Simulation summary

Ca1 Mo2 O8 Zn1 [#82]
functional: DFT (r2SCAN)
density: 4.965 g/cm³
mean nearest-neighbour distance: 1.875 Å
lattice parameter a: 5.082 Å
c lattice constant: 11.02 Å
average bond length from Ca to its 8 closest atoms: 2.393 Å
average bond length from Zn to its 8 closest atoms: 2.311 Å

K2Te [Fm-3m], +3% uniaxial strain along [001]
functional: hybrid DFT (HSE06)
density: 2.447 g/cm³
mean nearest-neighbour distance: 3.567 Å
shortest center-to-vertex distance in the K coordination polyhedron: 3.567 Å
d<sub>max</sub> from K to its first coordination shell: 3.567 Å
average transverse strain: -0.774 %
experiment: unstrained K2Te (fluorite, Fm-3m): density = 2.52 g/cm³ (pycnometric)

CoSr2I6 [C2/m]
functional: r2SCAN+rVV10
density: 5.148 g/cm³
mean nearest-neighbour distance: 2.983 Å
lattice parameter a: 13.99 Å
unit-cell parameter b: 4.438 Å
c lattice constant: 10.35 Å
β (conventional cell): 92.62 deg

Nb4 Ni1 Ru1 [#10]
functional: DFT (r2SCAN)
density: 9.055 g/cm³
mean nearest-neighbour distance: 2.713 Å
average bond length from Ru to its 8 closest atoms: 2.731 Å
average bond length from Ni to its 8 closest atoms: 2.731 Å